one adsorbed Sb atom on an Co(0001) substrate; RPBE (remark: not checked against measurements); adsorption energy referenced to the isolated gas-phase atom (negative if bound): -3.253 eV
Cl⁻ + PH2⁺ ion-pair channel of gas-phase PH2Cl under electron impact; B2GP-PLYP-D3(BJ)//ωB97X-D3(BJ) (remark: not checked against measurements); thermodynamic threshold energy at 0 K: 9.50 eV
ferroelectric lithium metatantalate, substitutional Ru on the Li site (Ru_Li); DD-RSH-CAM (remark: less sure for a partly filled d or f shell); E(+4/+3) - E_VBM: 2.40 eV; E_CBM - E(+4/+3): 4.22 eV; E(+3/+2) - E_VBM: 3.18 eV; E_CBM - E(+3/+2): 3.44 eV; E(+2/+1) - E_VBM: 3.85 eV; E_CBM - E(+2/+1): 2.77 eV
breakup of surface-bound CH2OH into adsorbed CH2 and OH fragments on the (110) face of IrAl; non-spin-polarized r2SCAN+rVV10//rev-vdW-DF2 (remark: the same calculation in rev-vdW-DF2 missed its lab check; these minima needn't be the lowest); intrinsic forward barrier from the minimum immediately before the transition state: 0.401 eV; intrinsic reverse barrier from the local minimum adjoining the transition state on the product side: 0.484 eV